Simulation summary

formula	space group	theory	formation energy from the elements [eV atom⁻¹]
Br8Ge2TlV	#147	r2SCAN+U+rVV10	-0.77
ScZrPtGa	Amm2	DFT-r2SCAN	-0.96